Crystal	Space group	Method	Result
InGeF7	P21	DFT-r2SCAN	electron DOS mass m_de 0.45 mₑ; effective density of states at the conduction band edge at 300 K 7.5e+18 per cm³; spacing of the two lowest CBs 2.71 eV; effective mass of holes 11 mₑ; hole density-of-states effective mass 9.5 mₑ; VB effective density of states at 300 K 7.4e+20 per cm³
C6H15BaO13P3	P-1, triclinic	r²SCAN+rVV10	electron DOS mass m_de 7.0 mₑ; effective density of states at the conduction band edge at 300 K 4.6e+20 per cm³; spacing of the two lowest CBs 0.11 eV; effective mass of holes 3.0 mₑ; hole density-of-states effective mass 6.3 mₑ; VB effective density of states at 300 K 3.9e+20 per cm³
calcium ferrite-type magnesium aluminium oxide	-	DFT-r2SCAN	electron DOS mass m_de 0.39 mₑ; effective density of states at the conduction band edge at 300 K 6.2e+18 per cm³; spacing of the two lowest CBs 1.61 eV; effective mass of holes 3.6 mₑ; hole density-of-states effective mass 6.5 mₑ; VB effective density of states at 300 K 4.2e+20 per cm³
GaNa2RbI4	P2/m, monoclinic	r²SCAN+rVV10	electron DOS mass m_de 0.73 mₑ; effective density of states at the conduction band edge at 300 K 1.6e+19 per cm³; spacing of the two lowest CBs 0.70 eV; effective mass of holes 1.5 mₑ; hole density-of-states effective mass 3.9 mₑ; VB effective density of states at 300 K 2e+20 per cm³
PuY2Tl3Se6	C2/m, monoclinic	r²SCAN+rVV10	electron DOS mass m_de 9.3 mₑ; effective density of states at the conduction band edge at 300 K 7.1e+20 per cm³; separation between the lowest conduction band and the next one of the same spin 0.00 eV; spin splitting between the conduction band edges 0.82 eV; effective mass of holes 25 mₑ; hole density-of-states effective mass 6.5 mₑ
Tl3WF7	R3m	r²SCAN+U	electron DOS mass m_de 0.55 mₑ; effective density of states at the conduction band edge at 300 K 1e+19 per cm³; separation between the lowest conduction band and the next one of the same spin 1.96 eV; spin splitting between the conduction band edges 0.08 eV; effective mass of holes 1.8 mₑ; hole density-of-states effective mass 1.8 mₑ
BiDy3Tl4S8	R-3m, rhombohedral	r²SCAN+rVV10	electron DOS mass m_de 0.69 mₑ; effective density of states at the conduction band edge at 300 K 1.4e+19 per cm³; spacing of the two lowest CBs 0.00 eV; effective mass of holes 0.39 mₑ; hole density-of-states effective mass 0.42 mₑ; VB effective density of states at 300 K 6.7e+18 per cm³
C10H14ClNO3	P21, monoclinic	r²SCAN+rVV10	electron DOS mass m_de 18 mₑ; effective density of states at the conduction band edge at 300 K 2e+21 per cm³; spacing of the two lowest CBs 0.00 eV; effective mass of holes 10 mₑ; hole density-of-states effective mass 14 mₑ; VB effective density of states at 300 K 1.3e+21 per cm³
GeIBr	P3m1, trigonal	r²SCAN+rVV10	electron DOS mass m_de 0.45 mₑ; effective density of states at the conduction band edge at 300 K 7.6e+18 per cm³; spacing of the two lowest CBs 0.67 eV; effective mass of holes 1.3 mₑ; hole density-of-states effective mass 6.5 mₑ; VB effective density of states at 300 K 4.1e+20 per cm³
Pu3MgTl2O12	C2/m, monoclinic	DFT-r2SCAN	electron DOS mass m_de 7.2 mₑ; effective density of states at the conduction band edge at 300 K 4.9e+20 per cm³; separation between the lowest conduction band and the next one of the same spin 0.05 eV; effective mass of holes 7.1 mₑ; hole density-of-states effective mass 8.5 mₑ; VB effective density of states at 300 K 6.2e+20 per cm³
CuLu2KS4	Cmcm, orthorhombic	DFT-r2SCAN	electron DOS mass m_de 0.96 mₑ; effective density of states at the conduction band edge at 300 K 2.4e+19 per cm³; spacing of the two lowest CBs 0.00 eV; effective mass of holes 0.87 mₑ; hole density-of-states effective mass 1.2 mₑ; VB effective density of states at 300 K 3.2e+19 per cm³
NaSi3As3	Pbam, orthorhombic	DFT-r2SCAN	electron DOS mass m_de 1.8 mₑ; effective density of states at the conduction band edge at 300 K 6e+19 per cm³; spacing of the two lowest CBs 0.00 eV; effective mass of holes 1.3 mₑ; hole density-of-states effective mass 2.4 mₑ; VB effective density of states at 300 K 9.5e+19 per cm³
BaP4O11	P21/c, monoclinic	DFT-r2SCAN	electron DOS mass m_de 0.60 mₑ; effective density of states at the conduction band edge at 300 K 1.2e+19 per cm³; spacing of the two lowest CBs 0.67 eV; effective mass of holes 15 mₑ; hole density-of-states effective mass 12 mₑ; VB effective density of states at 300 K 1.1e+21 per cm³
Ac2O2Se	P-3m1, trigonal	DFT-r2SCAN	electron DOS mass m_de 0.42 mₑ; effective density of states at the conduction band edge at 300 K 6.9e+18 per cm³; spacing of the two lowest CBs 1.85 eV; effective mass of holes 1.4 mₑ; hole density-of-states effective mass 2.9 mₑ; VB effective density of states at 300 K 1.2e+20 per cm³
Cs6MoP4	P63mc	r²SCAN+rVV10	electron DOS mass m_de 4.1 mₑ; effective density of states at the conduction band edge at 300 K 2.1e+20 per cm³; spacing of the two lowest CBs 0.14 eV; effective mass of holes 1.6 mₑ; hole density-of-states effective mass 1.6 mₑ; VB effective density of states at 300 K 5.2e+19 per cm³
Ca2H3B5O11	C2, monoclinic	DFT-r2SCAN	electron DOS mass m_de 0.61 mₑ; effective density of states at the conduction band edge at 300 K 1.2e+19 per cm³; spacing of the two lowest CBs 1.16 eV; effective mass of holes 3.7 mₑ; hole density-of-states effective mass 4.7 mₑ; VB effective density of states at 300 K 2.5e+20 per cm³
BiSr2F	Cmce, orthorhombic	r²SCAN+rVV10	electron DOS mass m_de 0.17 mₑ; effective density of states at the conduction band edge at 300 K 1.7e+18 per cm³; spacing of the two lowest CBs 0.50 eV; effective mass of holes 0.32 mₑ; hole density-of-states effective mass 0.37 mₑ; VB effective density of states at 300 K 5.7e+18 per cm³
GdAl3(BO3)4	R32	DFT-r2SCAN	electron DOS mass m_de 27 mₑ; effective density of states at the conduction band edge at 300 K 3.5e+21 per cm³; separation between the lowest conduction band and the next one of the same spin 0.00 eV; spin splitting between the conduction band edges 1.46 eV; effective mass of holes 25 mₑ; hole density-of-states effective mass 20 mₑ
TbCsP4O12	P21, monoclinic	DFT-r2SCAN	electron DOS mass m_de 0.55 mₑ; effective density of states at the conduction band edge at 300 K 1e+19 per cm³; spacing of the two lowest CBs 0.92 eV; effective mass of holes 13 mₑ; hole density-of-states effective mass 18 mₑ; VB effective density of states at 300 K 2e+21 per cm³
tetradymite-type Bi2TeSe2	-	r²SCAN+rVV10	electron DOS mass m_de 0.43 mₑ; effective density of states at the conduction band edge at 300 K 7.1e+18 per cm³; spacing of the two lowest CBs 0.48 eV; effective mass of holes 0.57 mₑ; hole density-of-states effective mass 0.93 mₑ; VB effective density of states at 300 K 2.3e+19 per cm³
C9H11NO5S	P21, monoclinic	r²SCAN+rVV10	electron DOS mass m_de 10 mₑ; effective density of states at the conduction band edge at 300 K 8.2e+20 per cm³; spacing of the two lowest CBs 0.00 eV; effective mass of holes 19 mₑ; hole density-of-states effective mass 11 mₑ; VB effective density of states at 300 K 8.6e+20 per cm³
LiZrCoGe	F-43m	DFT-r2SCAN	electron DOS mass m_de 9.8 mₑ; effective density of states at the conduction band edge at 300 K 7.6e+20 per cm³; spacing of the two lowest CBs 0.82 eV; effective mass of holes 1.3 mₑ; hole density-of-states effective mass 5.0 mₑ; VB effective density of states at 300 K 2.8e+20 per cm³
CrBiRbI6	C2, monoclinic	r²SCAN+U+rVV10	electron DOS mass m_de 5.4 mₑ; effective density of states at the conduction band edge at 300 K 3.1e+20 per cm³; separation between the lowest conduction band and the next one of the same spin 0.81 eV; hole density-of-states effective mass 13 mₑ; VB effective density of states at 300 K 1.1e+21 per cm³; splitting between the top valence band and the next same-spin band 0.79 eV
yttrium(III) nitride (YN)	P63/mmc, hexagonal	DFT-r2SCAN	electron DOS mass m_de 0.67 mₑ; effective density of states at the conduction band edge at 300 K 1.4e+19 per cm³; spacing of the two lowest CBs 0.78 eV; effective mass of holes 0.41 mₑ; hole density-of-states effective mass 0.58 mₑ; VB effective density of states at 300 K 1.1e+19 per cm³